Calculated properties

At the r2SCAN + transition-state theory with a kT/h prefactor level, an O monovacancy close to the am-Al2O3/beta-Ga2O3(-201) heterointerface (5.0 Å into the amorphous Al2O3 from interface 1, total charge +1, reaction: H in the O vacancy → the vacancy + H on a nearby anion) (remark: one path at one site in one model; not checked against measurements) shows a zero-point-corrected log10 of the reverse reaction rate in s⁻¹ at 125 °C of 8.4 and a zero-point-corrected log10 of the reverse reaction rate in s⁻¹ at 400 °C of 10.5.
At the DD-r2SCAN level, interstitial Zr in diamond cubic Si (Fd-3m) (net spin 3 μB at charge +1 and 2 μB at charge 0) (remark: the spin is unsure; such values missed their lab check) shows a vertical luminescence energy for conduction-band electron capture, initial defect charge +1 of 0.26 eV, a vertical photoionisation energy for electron release from charge state 0 of 0.37 eV, a vertical emission energy for radiative capture of a hole by the defect in charge state 0 of 0.77 eV and an E_opt (vertical), hole photoionization to the valence band from charge +1 of 0.89 eV.